With LC-ωPBE-D3(BJ)/SMD//B3LYP-D4, we obtain for the aqueous cleavage of the Al-N bond of AlF2(H2O)-NHAl(OH)2(H2O) (a cluster model of AlN) by HF (3 further explicit waters, etchant at 1 mol/L, a path on which the metal first binds the new group) (remark: this method missed its lab check; includes the metal's uptake of water; the metal may hold too few waters; forms with a further bridge, which can be much lower, were left out) a Gibbs energy of the reactant complex relative to the separated reactants (25 °C) of -20.3 kJ/mol, a Gibbs energy of the first transition state relative to the separated reactants (Al-F forms, 25 °C) of 4.5 kJ/mol, a Gibbs energy of the intermediate relative to the separated reactants (with the bond whole and a new group other than water on the metal, 25 °C) of -38.4 kJ/mol, a Gibbs energy of the second transition state relative to the separated reactants (Al-N breaks and H transfer, 25 °C) of 10.8 kJ/mol and a Gibbs energy of the product complex relative to the separated reactants (25 °C) of -96.0 kJ/mol.
Calculations on an antipolar o-ZrO₂ (011) film (Pbca, freestanding, 8 cation layers thick) (indexed on a 10.1 × 5.3 × 5.1 Å cell, with 6 H2O taken up on each face per 74 Å² cell) with r2SCAN on r2SCAN+rVV10 geometries (remark: not checked against measurements) yield an energy relative to the bulk monoclinic (P21/c) phase and free H2O at 0 K of -7.6 meV per cation.
Calculations on an O atom (neighbours Ga at 1.82 Å (which has 4 O), Zn at 1.99 Å (4 O), In at 2.09 Å (5 O); 2.85 Å from the defect) at an O vacancy (charge +2; the missing O was bonded to 2 In and 1 Ga; nearest metals In at 2.2 Å, Ga at 2.9 Å, Zn at 3.2 Å, In at 3.4 Å and Ga at 3.8 Å) in amorphous In-Ga-Zn-O (In:Ga:Zn = 2:1:1) with r2SCAN with a full core hole (remark: such values missed their lab check; a learned potential made the glass) yield a shift of the onset of the O K-edge absorption (relative to the same atom without the defect) of -0.57 eV and a shift of the centroid of the O K-edge absorption (relative to the same atom without the defect) of 0.01 eV.
Calculations on the band of the skeletal bend at C bonded to three C and N (mixed with the skeletal bend at Mo bonded to four N; rock of CH3 bonded to C; one mode per cell) at the reacting site after the step N-H* + Mo(NtBu)2(NMe2)2 → N-Mo(NtBu)2(NMe2)* + HNMe2 on (0001) surface of β-Si₃N₄ bearing 6.0 NH₂ and 6.0 NH per square nanometer (1.5 nm² cell) with r2SCAN+rVV10 (remark: the product may have lower forms) yield a share of the named motion in the band of 50 %.
Calculations on an O atom (bonded to 2 In and 2 Zn; 3.55 Å from the defect) at an O vacancy with one H 2.1 Å away (charge -1; as H on metal; the missing O was bonded to 3 In and 1 Zn; the metals nearest to the vacant site are Zn at 1.7 Å, In at 1.7 Å, In at 2.1 Å, In at 2.6 Å and Zn at 3.6 Å) in amorphous In-Ga-Zn oxide (In:Ga:Zn = 2:1:2) with LAK on r2SCAN geometries (remark: such values missed their lab check; a learned potential made the glass; it may ionize in a larger cell; metals trap two of the electrons, and in HSE06 such forms are almost never as stable as charge +1) yield a quadrupole coupling C_Q of ¹⁷O of 1.39 MHz.
With HSE06-D3//r2SCAN+rVV10, we obtain for CoCp2 adsorbed on a free monolayer of WSe2 (coverage 0.66 per nm², intact) (remark: not checked against measurements; the gap nearly closes, so it's sensitive to the cell and method) an adsorption energy (negative if bound) of -0.69 eV.
With r2SCAN+rVV10, we obtain for the reaction As-As + HF → As-F + H-As of one molecule with one As-As bond in a-As₂Se₃ (at one 2.52 Å bond picked as typical, with the attacked As bonded to 2 Se and 1 As, and the leaving As to 2 Se and 1 As at angles of 93° and 106° to the bond) (remark: a learned potential made the glass) a calculated gap of the cell at Γ (before the molecule comes) of 1.40 eV, a calculated gap of the cell at Γ (with the molecule beside it, before it reacts) of 1.33 eV and a calculated gap of the cell at Γ (in the product) of 1.34 eV.
With transition-state theory on HSE06-D3(BJ)//r2SCAN+rVV10, we obtain for the reaction Si2H5* + H* → SiH2* + SiH4(g) (elimination from an adsorbed fragment; the group's SiH3 leaves with the other site's H) at two bonded surface atoms (Ge-Si2H5 and Ge-H) on otherwise H-covered Ge(110) (1.36 nm² cell) (remark: not checked against measurements) a log10 of the rate constant of crossing the barrier in s⁻¹ (300 °C) of -5.7, a log10 of the rate constant of crossing the barrier in s⁻¹ (400 °C) of -2.8 and a log10 of the rate constant of crossing the barrier in s⁻¹ (500 °C) of -0.7.
Calculations on the reaction HCOOH* → HCOO* + H* on Ir(211) precovered with 1.6 acac per nm² (1.82 nm² cell, acac: acetylacetonate) with rev-vdW-DF2 (remark: this method missed its lab check on clean surfaces' barriers; the layer has a lower arrangement that the search missed; counts from the reactant's rearranged layer; the top may be too high, as its layer is in a higher form than the reactant's; the search may have missed a lower arrangement of the layer; any barrier to entering the layer is left out) yield an energy of the transition state relative to the gas-phase reactant of -0.68 eV.
With optB88-vdW//rev-vdW-DF2, we obtain for the reaction HfCpCl3(g) + 3 SiH2Cl2(g) → HfSi(s) + CpH(g) + 2 SiHCl3(g) + 3 HCl(g) (remark: this method missed its lab check, putting depositions too far uphill) an electronic reaction energy of 4.10 eV, a reaction free energy with each gas at 1 bar (200 °C) of 3.00 eV, a reaction free energy with each gas at 1 bar (300 °C) of 2.78 eV and a reaction free energy with each gas at 1 bar (400 °C) of 2.56 eV.
With optB86b-vdW on r2SCAN geometries, we obtain for Ni on Nb's site in NbAl3 [I4/mmm] (remark: not checked against measurements) a solution energy (against bulk Ni and bulk Nb) of 1.31 eV.
With r2SCAN ΔSCF, we obtain for an O atom (neighbours Ga at 1.85 Å (which has 4 O), Ga at 1.90 Å (3 O), In at 2.16 Å (5 O); 2.93 Å from the defect) at an O vacancy (charge 0; the missing O was bonded to 1 In, 1 Ga and 1 Zn; nearest metals Ga at 1.6 Å, Zn at 1.6 Å, In at 1.9 Å, Ga at 3.5 Å and Ga at 3.6 Å) in melt-quenched amorphous InGaZnO₄ (quench rate 3 K/ps) (remark: not checked against measurements; a learned potential made the glass) a core-level O 1s binding-energy shift (relative to its element's mean in the defect-free film) of 0.29 eV.
With HSE06 on r2SCAN+rVV10 geometries, we obtain for the polar Pca2₁ phase of Hf₀.₅Zr₀.₅O₂ with 6.25 cat.% Sr and compensating vacancies on 3.12% of O sites ((111) film at +2% biaxial strain, one quasi-random Hf15Zr15Sr2O62 cell, uniform polarization reversal with the polar and spacer layers swapping roles) (remark: not checked against measurements) a switching barrier of 31.8 meV per formula unit.
Calculations on an In atom (bonded to 4 O; to 5 O without the defect; 2.42 Å from the defect) at an O vacancy (charge 0; the missing O was bonded to 3 In and 1 Ga; nearest metals Ga at 1.7 Å, In at 1.9 Å, In at 2.4 Å, In at 2.9 Å and In at 3.5 Å) in amorphous In-Ga-Zn oxide (In:Ga:Zn = 10:1:1) with DFT-r2SCAN (remark: such values missed their lab check, which had only other elements; a learned potential made the glass) yield a quadrupole coupling C_Q of ¹¹⁵In of 223 MHz and a field-gradient asymmetry η of 0.87.
With HISS, we obtain for V_O+H near the a-Al₂O₃/SnO(001) interface (1.1 Å into the amorphous Al2O3 from interface 1) (remark: one site in one model; not checked against measurements) a binding energy (positive if bound) relative to a free H atom (charge 0 before and after) of 1.93 eV.
Calculations on Rh_4/m-HfO₂(1̄11) with 2.3 terminal OH/nm² and 2.3 bridging OH/nm² (lowest heaped or upright form) with r2SCAN+rVV10 yield a shortest Rh-Rh distance within the cluster of 2.35 Å, a shortest distance to a surface O atom of 2.08 Å, a net Bader charge on the cluster of 0.10 e, a net Hirshfeld spin moment on the cluster of 1.9 μB and an adhesion energy against the free cluster frozen in this shape (positive if bound) of 4.80 eV.
Calculations on the gas-phase dissociative electron attachment e⁻ + TeMe(NiPr2) → Te(NiPr2)⁻ + CH3 with B2GP-PLYP-D3(BJ)//ωB97X-D3(BJ) (remark: not checked against measurements) yield a thermochemical threshold energy at 0 K of 0.52 eV.
Calculations on the sublimation Ga2(C2H6NO)2(Et)4(s) → Ga2(C2H6NO)2(Et)4(g) (C2H6NO has SMILES NCC[O-]) (molecular crystal, space group P21/c, 2 formula units per primitive cell, hypothetical packing copied from the Al analogue) with r2SCAN+rVV10//rev-vdW-DF2 (remark: the same calculation in rev-vdW-DF2 missed its lab check on differences between like compounds; the molecule's bonding changes as it leaves the crystal) yield a static sublimation energy (no vibrations) of 133.5 kJ/mol and a sublimation enthalpy at 298 K of 129.2 kJ/mol.
With r2SCAN+rVV10, we obtain for the reaction Si-O + HCl → Si-Cl + H-O of one molecule with one Si-O bond in a-Al₂SiO₅ (mean over 3 typical bonds) (remark: this method missed its lab check on reaction energies; a learned potential made the glass; the search is unsure in glasses with a metal; many such bonds gave no path; at some sites it includes a lasting rearrangement of the glass) a reaction energy (from the free gas and the empty glass, negative if favourable) of 1.55 eV.
Calculations on a Sr(Si) center in zinc-blende Ge₀.₅Si₀.₅ [F4̄3m] (ordered model, neutral, Sr relaxed off the site, like an interstitial beside a vacancy, 1e20 defects/cm³) with HSE06 (partly with r2SCAN force constants) + T-matrix and Boltzmann transport (remark: the same calculation in r2SCAN missed its lab check; rough, as its electronic state depends on the k-points; the real, disordered material conducts heat much less well; rough, as an atom is too loosely held to be harmonic) yield a reduction of the lattice thermal conductivity at 300 K of 80 % and an added thermal resistivity at 300 K of 29 m K/kW.
With r2SCAN ΔSCF on HSE06 geometries, we obtain for an added O atom (bonded to 1 H at 0.96 Å and 1 C at 1.40 Å with an angle of 110°; 0.5 Å into the amorphous SiO2 from the interface at the Si face (0001) of 4H-SiC) at a regular C-C bond with added O (charge 0; 0.5 Å into the 4H-SiC from the interface at the Si face (0001) of 4H-SiC) in a stack of SiO₂/4H-SiC stack with (0001) and (000-1) interfaces (model 4) (remark: atoms' shifts narrowly missed their lab check; one small model of the interface; a bond of the stack has broken; the named bond stays whole, and another breaks) a core-level O 1s binding-energy shift (relative to the mean line inside the amorphous SiO2 without the defect) of -0.36 eV.
With DFT-r2SCAN, we obtain for Y migration by the vacancy mechanism in Al3Sc [Pm-3m] (starting from Y on Al's site and a vacancy of Al, whose lowest pair has Y moved to Sc's site) (remark: not checked against measurements; the host rearranges differently round the pair and the lone vacancy) a solute-vacancy binding energy (positive if they attract) of 0.78 eV.
Calculations on Si–O bond scission in Si(GeH₃)₃-OH, a molecular model of SiGe, via acidic hydrolysis with H₃O⁺ in water (3 further explicit waters, etchant at 1 mol/L, associative path) with ωB97M-V/SMD//B3LYP-D4 (remark: this method missed its lab check; probably too high, as the hydronium must stay beside the bond) yield a Gibbs energy of the reactant complex relative to the separated reactants (25 °C) of 31.8 kJ/mol, a Gibbs energy of the intermediate relative to the separated reactants (adduct, 25 °C) of 61.8 kJ/mol and a Gibbs energy of the product complex relative to the separated reactants (25 °C) of 27.5 kJ/mol.
Calculations on OH adsorbed on clean tetragonal W₂N(001) (β-Mo₂N type) (coverage 0.68 per nm², intact) with r2SCAN+rVV10 (remark: the clean slab may have lower forms; the surface is metastable, as it has a lower form; a bond of the surface opens) yield a net Bader charge on the adsorbate of -0.64 e, a work function change on adsorption of -0.11 eV and a magnitude of the adsorbate's Hirshfeld spin moment of 0.00 μB.
With ωB97M-V/SMD//B3LYP-D4, we obtain for the first intermediate in the aqueous cleavage of the Si-N bond of Si(NHSiH3)(OH)2-NHSiH3 (a cluster model of silicon nitride) by HO2⁻ (keeping its O-O bond) (3 further explicit waters, etchant at 1 mol/L, associative path; at this point: adduct) a Si-N Wiberg bond order (bond to the leaving group) of 0.70, an intrinsic atomic orbital charge on the central Si of 1.77 e and an intrinsic atomic orbital charge on the leaving N of -1.17 e.
With DFT-r2SCAN, we obtain for manganese substituted for silicon at the (113) twin boundary in C54-structured TiSi₂ (substituting for Si 0.9 Å from the boundary plane, one solute atom per 0.72 nm², with a the shortest axis and c the longest) (remark: not checked against measurements) a segregation energy from a substitutional site in bulk TiSi2 (negative if bound) of -1.70 eV.
Calculations on the reaction Sn(C2H5)* + 3 F* → Sn vacancy + SnF3(C2H5)(g) at a top Sn atom (originally bonded to 6 F) on SnF4(001) (1.65 nm² cell) with rev-vdW-DF2//r2SCAN+rVV10 (remark: not checked against measurements) yield a desorption energy of the etch product of 3.59 eV.
With r2SCAN+rVV10 on rescaled PBEsol geometries, we obtain for the Zn impurity on the (111) surface of Cu [Fm3̄m] (unreconstructed, with the A step (close-packed, with a square microfacet), on the vicinal (557) surface with terraces 12.4 Å wide, one Zn per 7.6 Å of step, relative to Zn in place of a top-layer Cu atom in the terrace's middle) (remark: not checked against measurements) a site energy (in place of a step-edge Cu atom) of -0.06 eV, a site energy (in place of a top-layer Cu atom at the step's foot) of 0.10 eV, a site energy (attached to the step as an adatom, with the extra Cu atom at the bulk's energy) of 0.13 eV and a site energy (as an adatom on the terrace, with the extra Cu atom at the bulk's energy) of 0.72 eV.
With optB86b-vdW, we obtain for MoSSe bilayer undergoing AbA BcB → AbA CaC interlayer sliding, layers S-Mo-Se (lower) and Se-Mo-S (upper) counted from the bottom (under a vertical pressure of 4 GPa, sites lettered from the bottom, anions in capitals) (remark: the same calculation in r2SCAN+rVV10 missed its lab check; sensitive to the choice of valence shells) a width of a shear domain wall (Frenkel-Kontorova model) of 2.49 nm.
With PBE0-D3(BJ)/SMD//B3LYP-D4, we obtain for the aqueous cleavage of the Si-C bond of SiF3-CH2SiH3 (a cluster model of SiC or SiCO) by water (helped by ethylenediamine) (3 further explicit waters, etchant at 1 mol/L, associative path) (remark: this method missed its lab check; the change with temperature is unreliable) a log10 of the Eyring rate per bond in s⁻¹ (80 °C, 1 mol/L of etchant) of -7.0.
Calculations on the Zr(La)–Oᵢ center in hexagonal La₂O₃ (charge 0, spin 1/2, about Cs symmetry) with DD-PBE0 on HSE06 geometries (remark: this charge is never the stable one) yield a net spin on all the La atoms of -0.01 electrons, a net spin on all the O atoms of 1.00 electrons and a net spin on all the Zr atoms of 0.00 electrons.
Calculations on an isolated slab with 6 metal-atom layers built from bulk P21/c ZrO₂ in the (001) orientation (2×1 cell, bare, doped with 1 Hf for Zr per 54 Å² cell, dopants in the second cation layer) with r2SCAN+rVV10 (remark: not checked against measurements) yield a mean change on doping in the bond vectors of cation layer 1 (counted from the face near the dopants) of 0.01 Å, a mean change on doping in the bond vectors of cation layer 2 (counted from the face near the dopants) of 0.01 Å, a mean change on doping in the bond vectors of cation layer 3 (counted from the face near the dopants) of 0.01 Å, a mean change on doping in the bond vectors of cation layer 4 (counted from the face near the dopants) of 0.00 Å, a mean change on doping in the bond vectors of cation layer 5 (counted from the face near the dopants) of 0.00 Å and a mean change on doping in the bond vectors of cation layer 6 (counted from the face near the dopants) of 0.00 Å.